DFT-r2SCAN predicts that YAu3Ga2 (C2/m) has a mean Bader basin volume V_Bader of Y of 15.2 Å^3, a mean Bader basin volume V_Bader of Au of 22.5 Å^3 and a mean Bader basin volume V_Bader of Ga of 15.4 Å^3. DFT-r2SCAN gives Sr2Ir3PtSi4 (P-4m2, No. 115) a mean Bader basin volume V_Bader of Sr of 16.2 Å^3, a mean Bader basin volume V_Bader of Ir of 24.5 Å^3, a mean Bader basin volume V_Bader of Pt of 22.1 Å^3 and a mean Bader basin volume V_Bader of Si of 12.3 Å^3. r2SCAN+rVV10 gives Rb2TlSbCl6 (P21/c, No. 14) a mean Bader basin volume V_Bader of Rb of 28.7 Å^3, a mean Bader basin volume V_Bader of Tl of 31.0 Å^3, a mean Bader basin volume V_Bader of Sb of 18.4 Å^3 and a mean Bader basin volume V_Bader of Cl of 35.2 Å^3. DFT-r2SCAN predicts that ThIn3 (Pm-3m) has a mean Bader basin volume V_Bader of Th of 25.7 Å^3 and a mean Bader basin volume V_Bader of In of 26.6 Å^3.